First-principles data

crystal	symmetry	case	theory	result
MnPt2Ni2	C2/m	-	hybrid DFT (HSE06)	computed band gap Eg 0.0 eV
A15 Cr3Si	-	-3.6% biaxial strain in the (001) plane	hybrid DFT (HSE06)	wavenumber of the lowest-lying optical phonon at the Brillouin zone centre (negative if imaginary) 226.9 cm-1